Computed values

Crystal & Space group & Functional & Bulk modulus B_0 [GPa] \\
\hline
Y6LuScO2 & Fm-3m & PBEsol & 70 \\
tetragonal Ag2CuMo2 & I4mm & HSE06 & 173 \\
LaAgSb & P63/mmc & MACE-MPA-0 (machine-learned potential) & 59 \\
monoclinic Cl4In2Zn & C2/m & rVV10 & 19 \\
cubic AuCl3Li4 & Pm-3m & PBEsol & 33 \\
hexagonal CrO2Sn & P6_3/mmc & PET-OMat-S (machine-learned potential) & 131 \\
tetragonal Co5Li & P4/mmm & PET-OMat-S (machine-learned potential) & 106 \\
L10 CuPd & - & PET-OMAD-S (machine-learned potential) & 168 \\
monoclinic AlGa3GeO8 & Cm & SevenNet-l3i5 (machine-learned potential) & 153 \\
rhombohedral B2CaO6Y & R-3 & HISS & 103 \\
rhombohedral Au2BaNi & R-3m & PBEsol & 64 \\
tetragonal O2PtSc2 & I4/mmm & SevenNet-l3i5 (machine-learned potential) & 109 \\